{"compound": "BaSr8Ca4", "space_group": "I4/m", "system": "(100) surface plane, film thickness 14.8 Å", "method": "PBEsol", "E_surf [J/m2]": 0.5}
{"compound": "Ti8CN3", "space_group": "P-4m2", "system": "oxygen on the nitrogen site (site 1 of 2), 1-in-6 replacement", "method": "optPBE-vdW", "remark": "doubtful: it includes the strain energy of another functional's geometry", "ΔE_sub [eV]": -1.7}
{"compound": "InGa2AsSb2", "space_group": "P3m1", "system": "zinc on the gallium site (site 2 of 4), 1-in-12 replacement", "method": "MS1", "remark": "doubtful: it includes the strain energy of another functional's geometry", "ΔE_sub [eV]": 0.3}
{"compound": "CaLa4Te5", "space_group": "I4/mmm", "system": "(100) surface plane, film thickness 9.0 Å", "method": "HSE06", "mean density of states in a window of roughly ±0.2 eV centred on EF [states/eV per atom]": 0.520}
{"compound": "YSc5Ga6O18", "space_group": "P3", "method": "PBEsol", "ΔHf [eV atom⁻¹]": -2.8}
{"compound": "FrTlCl3", "space_group": "R-3", "system": "rubidium on the francium site, 1-in-6 replacement", "method": "PBEsol", "unit cell dimension a [Å]": 7.903, "lattice parameter c [Å]": 18.64, "ΔV_atom/V_atom [%]": -0.669}
{"compound": "Ga4N2PAs", "space_group": "Cm", "system": "(010) surface plane, film thickness 5.3 Å", "method": "HSE06", "calculated bandgap [eV]": 1.6}
{"compound": "Zn3Mo2O9", "space_group": "P2_1/m", "system": "tungsten on the zinc site (site 2 of 3), 1-in-6 replacement", "method": "r²SCAN", "net spin magnetisation per cell [Bohr magnetons]": 1.999}
{"compound": "CdHgZn3Se5", "space_group": "Imm2", "system": "(100) surface, 8.2 Å film", "method": "LDA", "remark": "doubtful: it includes the strain energy of another functional's geometry", "E_surf [J/m2]": 0.4}
{"compound": "β-MoGe2", "space_group": "I4/mmm", "system": "lead on the molybdenum site, 1-in-9 replacement", "method": "HSE06", "mean density of states in a window of roughly ±0.4 eV centred on EF [states/eV per atom]": 0.246}
{"compound": "Zr3CuAl3Ge2", "space_group": "P-62m", "system": "silicon on the germanium site, 1-in-6 replacement", "method": "PET-OMAD-S (machine-learned potential)", "ΔE_sub [eV]": -0.2}
{"compound": "Sc5SnBi4", "space_group": "I4/m", "system": "lead on the bismuth site, 1-in-12 replacement", "method": "PBEsol", "mean density of states in a window of roughly ±0.4 eV centred on EF [states/eV per atom]": 0.418}
{"compound": "Ta7Mo", "space_group": "I4/mmm", "system": "(100) surface plane, film thickness 9.2 Å", "method": "r²SCAN", "E_surf [J/m2]": 2.6}
{"compound": "HfNi2Cu", "space_group": "I4/mmm", "system": "(100) surface plane, film thickness 5.6 Å", "method": "r²SCAN", "E_surf [J/m2]": 2.3}
{"compound": "PtPdAgB", "space_group": "R3m", "system": "neutral vacant platinum site, supercell size: 28 atoms", "method": "HSE06", "mean density of states in a window of roughly ±0.4 eV centred on EF [states/eV per atom]": 0.186}
{"compound": "Pd2Cu2InSn", "space_group": "I4mm", "method": "SevenNet-0 (machine-learned potential)", "lowest optical-branch frequency at the BZ center (negative for an imaginary mode) [cm^-1]": 55.70}
{"compound": "tavorite LiCoSO4F", "system": "iron on the cobalt site (site 1 of 2), 1-in-4 replacement", "method": "AM05", "net spin magnetisation per cell [Bohr magnetons]": 13, "maximum local spin moment [Bohr magnetons]": 3.738}
{"compound": "Sc2SbTe", "space_group": "R3m", "system": "neutral vacant scandium site (site 1 of 2), supercell size: 28 atoms", "method": "TASK", "mean density of states in a window of roughly ±0.4 eV centred on EF [states/eV per atom]": 0.421}
{"compound": "YSn2", "space_group": "Fddd", "method": "PET-OMAD-S (machine-learned potential)", "V/N [Å³ per atom]": 28}
{"compound": "Sn3PtS5Te3", "space_group": "Cm", "method": "HSE06+D3(BJ)", "mean density of states in a window of roughly ±0.4 eV centred on EF [states/eV per atom]": 0.056}
{"compound": "WMo2Ge4Si2", "space_group": "Fmm2", "system": "(010) surface, 12.1 Å film", "method": "r²SCAN", "workfunction [eV]": 4.6}
{"compound": "V2In", "space_group": "I4/mmm", "system": "(100) surface, 7.9 Å film", "method": "r²SCAN", "mean density of states in a window of roughly ±0.2 eV centred on EF [states/eV per atom]": 1.127}
{"compound": "Ta2Ti3Nb4", "space_group": "Fmmm", "method": "HSE06", "mean density of states in a window of roughly ±0.4 eV centred on EF [states/eV per atom]": 1.245}
{"compound": "Li2O", "space_group": "Fm-3m", "system": "hafnium on the lithium site, 1-in-32 replacement", "method": "PBEsol", "calculated widest gap in the density of states around EF [eV]": 3.503, "calculated HOMO-LUMO gap [eV]": 0.000, "measured": "undoped Li2O (Fm-3m): band gap = 8.0 eV (single crystal)"}